Calculated properties

| Formula | Space group | Theory | Unsigned quadrupole coupling constant (QCC) of Cl [MHz] | Highest zero-field quadrupole resonance frequency of the Cl nuclei [MHz] |
|---|---|---|---|---|
| CsNaSeCl6 | P312 | r2SCAN+rVV10 | 43.9 | 22.0 |